{"compound": "hexagonal GaPtY", "space_group": "P-62m", "method": "r2SCAN", "ρ_calc [g/cm^3]": 10.01, "energy relative to competing phases [meV/atom]": 35, "cohesive energy per atom [eV per atom]": 5.38, "total DOS at the Fermi energy [per eV per atom]": 0.74}
{"compound": "ScTiCrB6", "space_group": "Pmma", "method": "PBE", "ρ_calc [g/cm^3]": 4.38, "energy relative to competing phases [meV/atom]": 19, "cohesive energy per atom [eV per atom]": 6.48, "total DOS at the Fermi energy [per eV per atom]": 0.14}
{"compound": "triclinic HfLa4Mn3O12", "space_group": "P-1", "method": "PBE", "ρ_calc [g/cm^3]": 6.84, "energy relative to competing phases [meV/atom]": 39, "cohesive energy per atom [eV per atom]": 6.44}
{"compound": "Cs3Fe2Ti2O8", "space_group": "P-4", "method": "PBE", "ρ_calc [g/cm^3]": 3.95, "energy relative to competing phases [meV/atom]": 18, "cohesive energy per atom [eV per atom]": 5.28, "total DOS at the Fermi energy [per eV per atom]": 0.41}
{"compound": "monoclinic CoO4Ra3", "space_group": "C2/c", "method": "r2SCAN+U", "ρ_calc [g/cm^3]": 8.18}
{"compound": "tetragonal B6BeH28Mg4", "space_group": "P-4", "method": "r2SCAN", "ρ_calc [g/cm^3]": 0.61, "cohesive energy per atom [eV per atom]": 3.12}
{"compound": "monoclinic Co3NiO8Tl", "space_group": "C2/m", "method": "r2SCAN+U", "ρ_calc [g/cm^3]": 6.24, "energy relative to competing phases [meV/atom]": 84}
{"compound": "tetragonal NiO6Sr2W", "experiment": "NiO6Sr2W (tetragonal double perovskite, I4/m): density 6.97 g/cm³ (powder, nanostructure, 292 K, X-ray density, nanocrystalline, 49 nm crystallites, XRD Rietveld refinement)", "method": "PBE", "ρ_calc [g/cm^3]": 6.83, "energy relative to competing phases [meV/atom]": 31, "cohesive energy per atom [eV per atom]": 5.83}
{"compound": "monoclinic AgAuBr3Cl", "space_group": "C2", "method": "r2SCAN+rVV10", "ρ_calc [g/cm^3]": 6.00, "energy relative to competing phases [meV/atom]": -1, "cohesive energy per atom [eV per atom]": 2.49}
{"compound": "BaBe4O5", "space_group": "Cmcm", "method": "r2SCAN", "ρ_calc [g/cm^3]": 4.51, "energy relative to competing phases [meV/atom]": 126, "cohesive energy per atom [eV per atom]": 5.97}
{"compound": "FeBr2F", "space_group": "Immm", "method": "r2SCAN+U+rVV10", "ρ_calc [g/cm^3]": 4.38, "energy relative to competing phases [meV/atom]": 13}
{"compound": "tetragonal IrMnRh", "space_group": "P4/mmm", "method": "r2SCAN", "ρ_calc [g/cm^3]": 14.22, "energy relative to competing phases [meV/atom]": 15, "cohesive energy per atom [eV per atom]": 5.57, "total DOS at the Fermi energy [per eV per atom]": 0.76}